MACE-MPA-0 (machine-learned potential) gives Ag5CuSn2 (P21/m) a bulk modulus B0 of 68 GPa.